Within TASK, O interstitial defect in the vicinity of the monoclinic ZrO₂(001)/a-SiO₂ interface (2.4 Å into the monoclinic ZrO2 from interface 1, bonded to 1 O at charge +2, bonded to 1 Si + 1 Zr at charge -2) (remark: one site in one model; includes a wider rearrangement of the stack; the defect moves or rebonds away from this site; not converged with the cell's size; its depth differs with its charge; the same calculation in HSE06 missed its lab check) is found to have a transition level above valence band of monoclinic ZrO2 (+2/0) of 2.29 eV.